DFT results

PtNiSi2(010) surface (space group No. 26), 11.5 Å thick film | DFT-r2SCAN | work function 4.70 eV
YCuAs2(100) surface (space group No. 129), 5.8 Å thick film | DFT-PBEsol | work function 4.41 eV